Calculated properties

[DFT-r2SCAN] trigonal CaSiTeO6 (#149): bulk modulus = 130 GPa, modulus of rigidity = 71 GPa, Young's modulus E = 180 GPa